DFT results

formula; space group; functional; result
F6NbZr; #225; PBE; theoretical direct band gap 0.84 eV
La2MgSnO6; R-3; r2SCANh; "theoretical direct band gap 6.12 eV; volumetric mass density 6.70 g/cc; signed distance to the hull of all other phases (positive above) 15 meV/atom"